Computed values

Within r2SCAN-L, neutral V_S (next to 3 Zr) in MoZrS2Te2 (space group P3m1, trigonal) (supercell of 24 atoms) is found to have a density of states N(E) averaged over approximately EF ± 0.4 eV of 0.376 states/eV per atom.